Calculated properties

CuRuY [Cmcm]
functional: r²SCAN
N(EF): 0.63 per eV per atom